First-principles data

Cl substituting for Se in Pd5ZnSe in P4/mmm (1 in 4) was studied in DFT-r2SCAN, where its substitution energy equals 1.47 eV. Within DFT-r2SCAN, Sr-site Na (site 2 of 3) in Sr<sub>3</sub>Mn<sub>2</sub>FeO<sub>9</sub> in #156 (1 of 9 replaced) is found to have a substitution energy of 4.69 eV. Within MACE-MPA-0 (machine-learned potential), Th-site Er in cubic Laves phase Mg<sub>2</sub>Th (1 of 8 replaced) is found to have a substitution energy of -0.06 eV. Within vdW-DF3-opt2, Zn substituting for Sn in Nb6IrSn in Pm-3 (1 in 4) (remark: doubtful: it includes the strain energy of another functional's geometry) is found to have a substitution energy of 0.12 eV. Bi substituting for Ag in SrAg3Se3 in R-3 (1 in 12) was studied in PET-OMat-S (machine-learned potential), where its substitution energy equals -0.81 eV. Within PET-MAD-S 1.6 (machine-learned potential), Hg-site Ga in ordered Cd<sub>0.75</sub>Hg<sub>0.25</sub>S in #215 (1 of 4 replaced) is found to have a substitution energy of -1.18 eV. Within MACE-MPA-0 (machine-learned potential), Hg substituting for Cd (site 1 of 3) in Cd3Zn3Se2Te4 in P3m1 (1 in 12) is found to have a substitution energy of 0.66 eV. Br substituting for S in Hg2STe in I-42d (1 in 8) was studied in r2SCAN+D3(BJ)-ATM, where its substitution energy equals -0.13 eV. Nb on a lattice site in 2H-Ag (1 of 36 replaced) was studied in r2SCAN+SOC, where its substitution energy equals 2.04 eV. Within DFT-r2SCAN, Fe-site Co (next to 1 B, 4 Fe, 1 Nb and 4 Ta) in TaNbFe<sub>2</sub>B<sub>2</sub> in #38 (1 of 10 replaced) is found to have a substitution energy of -0.14 eV. Within r2SCAN+rVV10, Ag-site Pb (5-fold site) in Ag<sub>2</sub>HPO<sub>4</sub> in #151 (1 of 6 replaced) is found to have a substitution energy of -0.74 eV. C-site S (site 3 of 3) in Ti<sub>8</sub>C<sub>5</sub> in #166 (1 of 10 replaced) was studied in DFT-PBEsol, where its substitution energy equals -0.14 eV. S-site Se (next to 2 Nb and 1 W) in a sheet of NbWS<sub>2</sub>Te<sub>2</sub> (1 of 12 replaced) was studied in DFT-HSE06 (remark: doubtful: the cells may differ in a second way, such as a distortion that only some of them made, so their differences needn't come from the stated change), where its substitution energy equals 0.20 eV. Within rev-vdW-DF2, P-site O (site 3 of 3) in Ga<sub>4</sub>Al<sub>3</sub>P<sub>7</sub> in #146 (1 of 21 replaced) (remark: doubtful: it includes the strain energy of another functional's geometry) is found to have a substitution energy of -0.71 eV. Cd substituting for Pd in Hf2PdCu2 in P4/mbm (1 in 6) was studied in r2SCAN+rVV10, where its substitution energy equals 0.88 eV. In-site Sn (next to 1 N) in In<sub>4</sub>NPAs<sub>2</sub> in #25 (1 of 16 replaced) was studied in DFT-PBEsol, where its substitution energy equals 0.32 eV. Sb-site P in FrMnSb in #129 (1 of 8 replaced) was studied in DFT-PBEsol, where its substitution energy equals -0.57 eV. In-site Si in Ti<sub>3</sub>InN in #12 (1 of 6 replaced) was studied in DFT-PBEsol, where its substitution energy equals -0.88 eV. P substituting for S (site 4 of 4) in weissbergite (TlSbS2) in P-1 (1 in 16) was studied in N12 (remark: doubtful: it includes the strain energy of another functional's geometry), where its substitution energy equals 2.01 eV. W-site Ta in WOCl<sub>4</sub> in #79 (1 of 5 replaced) was studied in DFT (LDA) (remark: doubtful: it includes the strain energy of another functional's geometry), where its substitution energy equals -0.63 eV. Within r2SCAN+rVV10, Pt-site Ni in SrPt<sub>2</sub>Cd<sub>4</sub> in #136 (1 of 8 replaced) (remark: doubtful: it includes the strain energy of another functional's geometry) is found to have a substitution energy of 1.48 eV. Zr-site Hf in Zr<sub>2</sub>MoB<sub>6</sub> in #191 (1 of 12 replaced) was studied in optB88-vdW (remark: doubtful: it includes the strain energy of another functional's geometry), where its substitution energy equals 0.04 eV. Ni substituting for Tl (site 1 of 2) in RbScTl2Cl6 in R3 (1 in 6) was studied in DFT-PBEsol, where its substitution energy equals 2.53 eV. V substituting for Ti in TiCo4Au in F-43m (1 in 4) was studied in DFT-PBEsol (remark: doubtful), where its substitution energy equals 1.18 eV.